Calculated properties

* K2ScInO4 (P-6m2), 2 + 2 superlattice: DFT (PBEsol) volume 14.0 Å³/atom
* Cd2ZnHgS4 (#7), periodic 2/2 multilayer: DFT-LDA volume 22.8 Å³/atom